MgNiRuIn (F-43m) / DFT-r2SCAN / bare plasma frequency ωpl 4.94 eV / Fermi velocity vF (rms) 5.69 ×10⁵ m/s / ρ0λ product 12.1 ×10⁻¹⁶ Ω m²
Sr2Mg6Si3 (P-62m, no. 189) / DFT-r2SCAN / occupation n_3p per Si atom 4.3 / normalized first moment of the occupied Si 3p projected density of states about EF -2.03 eV